With DFT-r2SCAN, we obtain for Co substituting for Ru at the I2 intrinsic stacking fault on (0001) in hexagonal Ru in P6$_{3}$/mmc a Bader charge of Co at the site nearest the fault plane of 0.23 e, a distance between cobalt and its closest atom, for Co on the site nearest the fault plane of 2.631 angstrom, a Q$_{Bader}$(Co), far from the fault of 0.19 e, a Co nearest-neighbour distance far from the fault plane of 2.622 angstrom and a relaxation volume at a bulk-like site far from the fault plane of -2.2 Å^3.